Q: What does DFT-HSE06 give for As_Ga near the HfO2/GaAs(110) interface (7.1 Å into the GaAs from interface 2, the lower (110) face of GaAs against HfO2, at a site bonded to 4 As) (remark: one site in one model; shallow levels aren't counted)?
A: The energetically favoured charge state with EF at the top of the GaAs valence band is 2 e and the q (EF at GaAs CBM) is 0.00 e.